Computed values

film of La(111) on rock salt-type CaO(001)
functional: r2SCAN+rVV10 with HSE06 band edges
electron barrier height: 1.14 eV

ML MoS<sub>2</sub> in contact with RuAl(110)
functional: r2SCAN+rVV10 with HSE06 band edges
remark: this method failed a lab check: a barrier's change between two contacts, against spectra
electron barrier height: 0.805 eV
hole barrier height: 1.27 eV

F-43m ZnTe(100) with a P6<sub>3</sub>/mmc AlTi<sub>4</sub>N<sub>3</sub>(0001) overlayer
functional: r2SCAN+rVV10 with HSE06 band edges
remark: this method failed a lab check: a barrier's change between two metals on one substrate
electron barrier height: 0.682 eV
hole barrier height: 1.35 eV

Pbcn MgNb<sub>2</sub>O<sub>6</sub>(100) with a Fm-3m Al(111) overlayer, lattice match 2
functional: r2SCAN+rVV10 with HSE06 band edges
remark: this method failed a lab check: a barrier's change between two metals on one substrate
electron barrier height: 0.883 eV
hole barrier height: 4.30 eV